{"formula": "Cs₂HfCl₄Br₂", "sg": "C2/m", "case": "(100)-oriented surface, 6.4 Å film", "xc": "HISS+SOC", "calculated energy gap [eV]": 5.53}
{"formula": "ordered Sb₈Te₂.₅Se₀.₅", "sg": "P2/m", "xc": "HSE06", "calculated energy gap [eV]": 0.00}
{"formula": "ordered Ta₀.₅Nb₀.₅Pd₂", "sg": "Cmmm", "xc": "HISS", "calculated energy gap [eV]": 0.00}
{"formula": "manganese chromium aluminum boride MnCrAl₂B₂", "sg": "C2/m", "xc": "HSE06", "calculated energy gap [eV]": 0.00}